Q: What does harmonic transition-state theory on optB88-vdW//rev-vdW-DF2 give for the reaction Ru(cymene)(chd)* → Ru(cymene)* + chd* on Ru(0001) precovered with 5.0 H per nm² (1.59 nm² cell, chd: 1,3-cyclohexadiene, cymene: p-cymene) (remark: the same calculation in rev-vdW-DF2 missed its lab check on clean surfaces' barriers; the search may have missed a lower arrangement of the layer; the path may rise further; any barrier to entering the layer is left out; only an estimate, as no saddle converged; may be too fast, as any rise to the separated fragments isn't counted)?
A: The log10 of the reactive sticking coefficient at 300 °C, neglecting site blocking by the layer is -0.4.

Q: What does harmonic transition-state theory on r2SCAN+rVV10//rev-vdW-DF2 give for the Si$_2$H$_6$* → 2 SiH$_3$* step on Mo(110) bearing an adlayer of 4.5 N(CH$_3$)$_2$/nm² (in-plane cell area 1.12 nm²) (remark: the same calculation in rev-vdW-DF2 missed its lab check on clean surfaces' barriers; only an estimate, as no saddle converged)?
A: The log10 of the reactive sticking coefficient at 300 °C, neglecting site blocking by the layer is -8.8.